Computed values

crystal, symmetry, case, functional, Bader charge of Re [e], magnetic moment of Re [μB], relaxation volume [Å³], shortest Re-B distance [Å], shortest Re-Ti distance [Å]
hexagonal titanium diboride (TiB2), "P6/mmm, no. 191", substitutional rhenium on the titanium site (Re_Ti), r2SCAN, 0.60, 0, -1.0, 2.39, 3.02